First-principles data

Within r2SCAN on HSE06 geometries, the complex formed by titanium incorporated on the hafnium sublattice and the oxygen self-interstitial in monoclinic hafnia (charge +1, spin 1/2, about C1 symmetry, nucleus: Ti with 7 O at 1.88 to 2.28 Å, part of the defect, 2.96 Å from the atom with the most spin) is found to have an integrated spin magnetization in the atom's Voronoi volume of -0.006 electrons.